Calculated properties

Formula & Space group & Case & Functional & Result & experimental value \\
\hline
trigonal Ga$_{2}$AlAs$_{3}$ & P3m1 & -2.25% biaxial strain in the (0001) plane, other dimensions held & DFT (PBEsol) & mean distance to the nearest neighbour 2.413 Å; shortest distance from Al to its first shell of neighbours 2.414 Å; longest distance from Al to its first shell of neighbours 2.438 Å & - \\
monoclinic Hg$_{2}$SSe & Cm & +2.4% biaxial strain in the (010) plane, other dimensions held & DFT (PBEsol) & mean distance to the nearest neighbour 2.617 Å; shortest distance from S to its first shell of neighbours 2.590 Å; longest distance from S to its first shell of neighbours 2.630 Å & - \\
CdMn2O4 & I41/a & on the lattice of MgMn2O4 & DFT (r2SCAN) & mean distance to the nearest neighbour 1.908 Å; mean distance from the Cd site to its 4 nearest neighbours 2.086 Å & - \\
zinc-blende InSb & F-43m & - & DFT (PBEsol) & mean distance to the nearest neighbour 2.824 Å; lattice constant a 6.522 Å; mean distance from the In site to its 4 nearest neighbours 2.824 Å & a = 6.46 Å \\
PbZnTe$_{2}$ & - & atomically thin sheet, +0.5% biaxial strain in its plane & DFT (PBE) & mean distance to the nearest neighbour 2.816 Å; height between the outermost atoms 5.231 Å; shortest distance from Te to its first shell of neighbours 2.614 Å; longest distance from Te to its first shell of neighbours 3.024 Å & - \\
rhombohedral In$_{2}$Al$_{5}$ & R$\bar{3}$m & +2.4% uniaxial strain along [11-20], other dimensions held & DFT (PBE) & mean distance to the nearest neighbour 2.902 Å; shortest distance from In to its first shell of neighbours 3.097 Å; longest distance from In to its first shell of neighbours 3.170 Å & - \\
WSe$_{2}$ & - & atomically thin sheet, on the lattice of WS2 & DFT (PBEsol) & mean distance to the nearest neighbour 2.504 Å; height between the outermost atoms 3.447 Å; mean distance from the Se site to its 3 nearest neighbours 2.504 Å & - \\
PbBr2 & Cmce & +3% biaxial strain in the (001) plane, other dimensions held & r²SCAN+rVV10 & mean distance to the nearest neighbour 3.062 Å; shortest distance from Br to its first shell of neighbours 3.062 Å; longest distance from Br to its first shell of neighbours 3.074 Å & - \\